Simulation summary

* diffusion of the pair of substitutional S and a vacancy on Si sites along the (111) twin boundary in MnP-type NiSi: RPBE (remark: not checked against measurements) segregation energy from the same defect in bulk NiSi (negative if bound) -1.03 eV